Relaxed structures from a DFT study of CH3C(CH2)NH2 adsorbed on Al-terminated NiAl(100)

They can include metastable forms and reference structures, such as a clean host or a free molecule. Learned potentials proposed many of the starting structures, and made any amorphous part.

A slab (Al48C3H7NNi36), relaxed in rev-vdW-DF2 with the first 48 atoms held:
95
Lattice="10.3862 0 0 -3.9947 9.5872 0 0 0 25" pbc="T T F"
Al 1.997 0.4 6
Al 5.992 1.198 6
Al -0.399 1.997 6
Al 3.595 2.796 6
Al 7.59 3.595 6
Al 1.198 4.394 6
Al 5.193 5.193 6
Al -1.198 5.992 6
Al 2.796 6.791 6
Al 6.791 7.59 6
Al 0.399 8.389 6
Al 4.394 9.188 6
Ni 0 0 7.44
Ni 3.995 0.799 7.44
Ni 7.989 1.598 7.44
Ni 1.598 2.397 7.44
Ni 5.593 3.196 7.44
Ni -0.799 3.995 7.44
Ni 3.196 4.794 7.44
Ni 7.19 5.593 7.44
Ni 0.799 6.392 7.44
Ni 4.794 7.19 7.44
Ni -1.598 7.989 7.44
Ni 2.397 8.788 7.44
Al 1.997 0.4 8.881
Al 5.992 1.198 8.881
Al -0.399 1.997 8.881
Al 3.595 2.796 8.881
Al 7.59 3.595 8.881
Al 1.198 4.394 8.881
Al 5.193 5.193 8.881
Al -1.198 5.992 8.881
Al 2.796 6.791 8.881
Al 6.791 7.59 8.881
Al 0.399 8.389 8.881
Al 4.394 9.188 8.881
Ni 0 0 10.321
Ni 3.995 0.799 10.321
Ni 7.989 1.598 10.321
Ni 1.598 2.397 10.321
Ni 5.593 3.196 10.321
Ni -0.799 3.995 10.321
Ni 3.196 4.794 10.321
Ni 7.19 5.593 10.321
Ni 0.799 6.392 10.321
Ni 4.794 7.19 10.321
Ni -1.598 7.989 10.321
Ni 2.397 8.788 10.321
Al 5.211 5.182 11.748
Al 6.773 7.582 11.745
Al 2.002 0.424 11.771
Al 5.982 1.166 11.802
Al -0.395 2.007 11.765
Al 3.609 2.785 11.769
Al 7.592 3.584 11.778
Al 1.191 4.401 11.768
Al -1.171 6.003 11.767
Al 2.792 6.799 11.766
Al 0.399 8.408 11.798
Al 4.365 9.179 11.761
Ni 6.357 9.565 13.148
Ni 8.003 1.58 13.218
Ni 3.195 4.804 13.168
Ni 7.249 5.608 13.178
Ni 4.759 7.183 13.249
Ni -1.659 8.031 13.193
Ni 1.621 2.449 13.256
Ni 5.61 3.128 13.307
Ni -0.785 4.004 13.279
Ni 0.854 6.395 13.281
Ni 2.403 8.693 13.345
Ni 3.952 0.852 13.366
Al 5.275 5.194 14.496
Al 1.908 0.409 14.618
Al 6.026 1.137 14.644
Al -0.389 1.956 14.596
Al 7.617 3.599 14.624
Al -1.2 6.048 14.602
Al 6.765 7.589 14.602
Al 0.33 8.383 14.615
Al 4.422 9.19 14.617
Al 3.591 2.904 14.651
Al 1.152 4.402 14.676
Al 2.855 6.703 14.769
N 3.073 3.419 16.544
C 1.979 4.501 16.56
C 2.625 5.905 16.634
H 2.67 2.572 16.971
H 3.857 3.699 17.155
H 3.558 5.895 17.236
H 1.926 6.566 17.176
H 0.62 3.217 17.702
C 1.071 4.225 17.754
H 0.243 4.95 17.774
H 1.618 4.315 18.713

A slab (Al48C3H7NNi36), relaxed in rev-vdW-DF2 with the first 48 atoms held:
95
Lattice="10.3862 0 0 -3.9947 9.5872 0 0 0 25" pbc="T T F"
Al 1.997 0.4 6
Al 5.992 1.198 6
Al -0.399 1.997 6
Al 3.595 2.796 6
Al 7.59 3.595 6
Al 1.198 4.394 6
Al 5.193 5.193 6
Al -1.198 5.992 6
Al 2.796 6.791 6
Al 6.791 7.59 6
Al 0.399 8.389 6
Al 4.394 9.188 6
Ni 0 0 7.44
Ni 3.995 0.799 7.44
Ni 7.989 1.598 7.44
Ni 1.598 2.397 7.44
Ni 5.593 3.196 7.44
Ni -0.799 3.995 7.44
Ni 3.196 4.794 7.44
Ni 7.19 5.593 7.44
Ni 0.799 6.392 7.44
Ni 4.794 7.19 7.44
Ni -1.598 7.989 7.44
Ni 2.397 8.788 7.44
Al 1.997 0.4 8.881
Al 5.992 1.198 8.881
Al -0.399 1.997 8.881
Al 3.595 2.796 8.881
Al 7.59 3.595 8.881
Al 1.198 4.394 8.881
Al 5.193 5.193 8.881
Al -1.198 5.992 8.881
Al 2.796 6.791 8.881
Al 6.791 7.59 8.881
Al 0.399 8.389 8.881
Al 4.394 9.188 8.881
Ni 0 0 10.321
Ni 3.995 0.799 10.321
Ni 7.989 1.598 10.321
Ni 1.598 2.397 10.321
Ni 5.593 3.196 10.321
Ni -0.799 3.995 10.321
Ni 3.196 4.794 10.321
Ni 7.19 5.593 10.321
Ni 0.799 6.392 10.321
Ni 4.794 7.19 10.321
Ni -1.598 7.989 10.321
Ni 2.397 8.788 10.321
Al 5.966 1.192 11.742
Al -0.391 1.997 11.718
Al 2.007 0.385 11.76
Al 3.606 2.813 11.766
Al 7.576 3.631 11.767
Al 1.175 4.39 11.758
Al 5.193 5.227 11.813
Al -1.216 5.972 11.772
Al 2.815 6.821 11.783
Al 6.787 7.546 11.801
Al 0.428 8.396 11.767
Al 4.406 9.158 11.777
Ni 7.962 1.612 13.073
Ni 1.628 2.381 13.2
Ni 3.135 4.838 13.181
Ni 0.794 6.381 13.195
Ni -1.549 7.96 13.17
Ni -3.981 9.557 13.209
Ni 3.969 0.82 13.259
Ni 5.618 3.196 13.256
Ni -0.845 3.97 13.288
Ni 2.468 8.83 13.321
Ni 7.176 5.531 13.409
Ni 4.813 7.257 13.452
Al -0.359 1.963 14.449
Al 2.017 0.364 14.628
Al 5.932 1.193 14.566
Al 3.554 2.858 14.605
Al 1.175 4.386 14.608
Al -1.168 5.996 14.628
Al 2.756 6.804 14.639
Al 0.406 8.368 14.593
Al 7.624 3.469 14.723
Al 5.12 5.154 14.657
Al 6.88 7.614 14.653
Al 4.44 9.371 14.714
C 8.617 1.089 16.395
H 9.657 1.496 16.535
N 6.265 1.628 16.49
C 7.633 2.275 16.504
H 5.546 2.313 16.768
H 6.213 0.843 17.161
H 8.543 0.454 17.31
C 7.823 3.061 17.797
H 8.822 3.526 17.813
H 7.083 3.872 17.893
H 7.741 2.408 18.688
